When hexagonal BiAuRb<sub>2</sub> (P6<sub>3</sub>/mmc) is calculated with DFT-HSE06, the theoretical energy gap is 0.0 eV.
When tetragonal InCl (P4/nmm) is calculated with DFT-HSE06, the theoretical energy gap is 2.1 eV.
When trigonal BiCsTe<sub>2</sub> (P-3m1) is calculated with r2SCAN+rVV10, the theoretical energy gap is 1.1 eV.
When tetragonal CdLa<sub>2</sub>Se<sub>4</sub> (I-42d) is calculated with HSE06+D3, the theoretical energy gap is 2.0 eV.
We ran HSEsol on BaAg2As4 (I4/mmm) and found that its theoretical energy gap is 0.0 eV.
When triclinic Rb<sub>2</sub>AgC<sub>2</sub>N<sub>2</sub> (P-1) is calculated with DFT-HSE06, the theoretical energy gap is 3.1 eV.
We ran DFT-HSE06 on hexagonal AuCs<sub>6</sub>SbTe (P-6) and found that its theoretical energy gap is 0.5 eV.
When orthorhombic CaZrO3 (Pnma) is calculated with DFT-HSE06, the theoretical energy gap is 5.7 eV.
We ran DFT-HSE06 on sulvanite-type NbCu<sub>3</sub>Te<sub>4</sub> and found that its theoretical energy gap is 1.6 eV.
When cubic Au<sub>2</sub>O (Fd-3m) (spin-restricted) is calculated with DFT-PBE, the theoretical energy gap is 0.9 eV.
We ran DFT-HSE06 on cubic TaBiCs<sub>2</sub>O<sub>6</sub> (Fm-3m) and found that its theoretical energy gap is 1.0 eV.
When cubic Cs<sub>2</sub>S (Fm-3m) is calculated with DFT-HSE06, the theoretical energy gap is 2.9 eV.